According to GGA-PBEsol, a neutral Al vacancy (site 1 of 3) in TiAl3O6 (space group R3) (40-atom cell) (remark: doubtful) has a density of states N(E) averaged over approximately E$_F$ ± 0.4 eV of 0.138 states/eV per atom and a degree of spin polarisation around E$_F$ of 66.85 %. At the GGA-PBEsol level, GeN$_8$Si$_2$Sn$_3$ (space group No. 6) shows a volume of 13.4 Å³/atom. According to r²SCAN, a neutral vacant Cu site in delta-CuTi (32 atoms per supercell) has a density of states N(E) averaged over approximately E$_F$ ± 0.4 eV of 1.190 states/eV per atom. According to GGA-PBE, a neutral vacant S site in a sheet of AsSSbTe$_2$ (with +1.5% equibiaxial in-plane strain applied to a 35-atom cell) (remark: doubtful) has an electron affinity χ of 4.89 eV. According to r²SCAN, a slab cut parallel to the (100) plane of tantalum boride (Ta$_3$B$_2$) (t ≈ 9 Å, outermost Ta atoms replaced with Mo) has a workfunction of 4.41 eV. According to GGA-PBEsol, a (001)-oriented surface of hafnium titanium nitride (Hf$_2$TiN$_3$) (space group No. 71) (18.7-Å-thick slab) has a mean nearest-neighbor separation of 2.158 Å, a film thickness measured between the outermost atomic centers of 16.99 Å and a minimum distance between any two atoms of 2.046 Å. At the r²SCAN level, a (100)-oriented surface of hafnium gallium silicide (Hf$_2$GaSi) (space group No. 31) (7.4-Å-thick slab) (remark: doubtful: it includes the strain energy of another functional's geometry) shows a surface energy σ of 1.98 J m⁻². According to PET-OMat-S (machine-learned potential), the Ru-Ir-Ga-Al compound RuIrGaAl (space group No. 99) has a formation energy per atom of -0.60 eV/atom.